First-principles data

We ran r2SCAN+rVV10 on hexagonal SnSe [P63/mmc] and found that its N(EF) with SOC is 0.17 per eV per atom.
We ran r²SCAN on SrIrAlSi2 [I-4m2] and found that its N(EF) with SOC is 0.30 per eV per atom.
We ran r²SCAN on Mn2FeCo2IrAl2 [P-4m2] and found that its N(EF) with SOC is 0.47 per eV per atom and its cohesive energy Ec including the spin-orbit interaction is 4.61 eV/atom.
When hexagonal GaHf4GeC2 [P-6m2] is calculated with r²SCAN, the N(EF) with SOC is 0.31 per eV per atom.